DFT results

## AlLaGe (space group I4$_1$md)
r2SCAN meta-GGA results
enthalpy of formation: -0.8 eV per atom

## ThTaN3 (space group Pnma)
r2SCAN meta-GGA results
enthalpy of formation: -1.7 eV per atom

## TiHf$_2$N$_2$ (space group Immm)
r2SCAN meta-GGA results
enthalpy of formation: -1.5 eV per atom

## ordered ZnSn$_{0.5}$Si$_{0.5}$N$_2$ (space group Pmn2$_1$)
r2SCAN meta-GGA results
enthalpy of formation: -0.5 eV per atom

## ScHf (space group P-6m2)
r2SCAN meta-GGA results
enthalpy of formation: 0.0 eV per atom

## AlCdCuTe$_3$ (space group Cm)
r2SCAN meta-GGA results
enthalpy of formation: -0.5 eV per atom

## Hf$_2$Y$_2$O$_5$Se$_2$ (space group I4/mmm)
r2SCAN+rVV10 results
enthalpy of formation: -3.4 eV per atom

## TiAs (space group P6$_3$/mmc)
r2SCAN meta-GGA results
enthalpy of formation: -1.1 eV per atom

## GaTa$_4$C$_3$ (space group P6$_3$/mmc)
r2SCAN meta-GGA results
enthalpy of formation: -0.7 eV per atom

## HfRb$_2$Te$_3$O$_{12}$ (space group R$\bar{3}$m)
r2SCAN meta-GGA results
enthalpy of formation: -1.8 eV per atom

## Ni$_6$WNb (space group Pmm2)
r2SCAN meta-GGA results
enthalpy of formation: -0.2 eV per atom

## Hg$_2$Ca$_3$ (space group P4/mbm)
r2SCAN meta-GGA results
enthalpy of formation: -0.5 eV per atom
lab value: formation enthalpy -239 kJ/mol (298 K, Knudsen effusion mass spectrometry)